Simulation summary

Compound	System	Theory	Remark	Result
TiN (100), bare	reaction GaMe3 → GaMe2* + Me* (GaMe3 = trimethylgallium), lateral cell area 1.16 nm², under 10 Pa of gas	transition-state theory on rev-vdW-DF2//r²SCAN+rVV10	this method missed its lab check on sticking probabilities; the saddle may be that of another motion; with estimated vibrations	Arrhenius activation energy of the reaction from the adsorbed state (250 °C) 1.27 eV; log10 of the rate constant of the reaction from the adsorbed state in s⁻¹ (250 °C) 1.2; log10 of the reverse rate constant in s⁻¹ (250 °C) 7.2; log10 of the forward rate per site in s⁻¹, ignoring the reverse reaction (250 °C) -2.6
bare (111) face of copper	reaction [C4H9S]* + HfCp2Cl2 → Cl* + [C4H9S]Hf(C5H5)2Cl (HfCp2Cl2 = dichlorobis(cyclopentadienyl)hafnium) at a full inhibitor layer of butanethiol (bound by BuSH → C4H9S* + ½ H2; 6.1 per nm²), lateral cell area 1.48 nm², under 10 Pa of gas	transition-state theory on rev-vdW-DF2//r²SCAN+rVV10	not checked against measurements; a structure isn't fully relaxed; an inhibitor lifts off the surface, over an unknown barrier; from a constrained structure, not a true saddle; its electronic state is in doubt; with estimated vibrations	Arrhenius activation energy of the reaction from the adsorbed state (250 °C) 2.85 eV; log10 of the rate constant of the reaction from the adsorbed state in s⁻¹ (250 °C) -14.8; log10 of the reaction probability per collision (250 °C) -29.4